According to DFT-LDA, tetragonal (P42/nmc) HfO2 with Y on 12.5% of the cation sites and compensating vacancies on 3.12% of the O sites (clamped to the polar phase's (111) plane at 0% biaxial strain, in its own lowest orientation, one quasi-random Hf28Y4O62 cell) (remark: the same calculation in r2SCAN+rVV10 missed its lab check; the tetragonal cell is distorted, and is tetragonal only on average) has a film energy relative to the polar orthorhombic phase (Pca2_1) film of -18.5 meV per formula unit.

At the HSE06 on r2SCAN+rVV10 geometries level, the P21/c monoclinic phase of HfO₂ with Sc dopants at 6.25% of cation sites and charge-neutralizing O vacancies at 1.56% of sites (lattice-matched to the polar phase's (111) plane under 0% biaxial strain, own minimum-energy orientation, cation disorder from a single Hf₃₀Sc₂O₆₃ SQS) (remark: not checked against measurements; the monoclinic phase is strongly distorted) shows a film energy relative to the polar orthorhombic phase (Pca2_1) film of 8.3 meV per formula unit.

According to HSE06 on r2SCAN+rVV10 geometries, the P21/c monoclinic phase of ZrO₂ with Ga dopants at 6.25% of cation sites and charge-neutralizing O vacancies at 1.56% of sites (lattice-matched to the polar phase's (001) plane under -3% biaxial strain, own minimum-energy orientation, cation disorder from a single Zr₃₀Ga₂O₆₃ SQS) (remark: not checked against measurements) has a film energy relative to the polar orthorhombic phase (Pca2_1) film of -48.9 meV per formula unit.

At the DFT-LDA level, Ca-doped polar orthorhombic HfO₂ (Pca2₁) with Ca on 6.25% of cation sites and charge-compensating vacancies on 3.12% of O sites (lattice-matched to the polar phase's (001) plane under -2% biaxial strain, own minimum-energy orientation, cation disorder from a single Hf₃₀Ca₂O₆₂ SQS) (remark: not checked against measurements) shows a film energy relative to the polar orthorhombic phase (Pca2_1) film of -25.3 meV per formula unit.